First-principles data

manganese segregated at the Mo(001)∥TiN(001) coincidence interface, A = 0.79 nm² per solute, coincidence lattice of 8:9 surface meshes, azimuthal rotation 45°, TiN strained by -0.7% and -0.7% / r²SCAN (remark: not checked against measurements; an idealized interface, with no sites tried inside the TiN) / E_seg,FS (solute, bulk Mo substitutional site to TiN fracture surface, negative if bound) 1.60 eV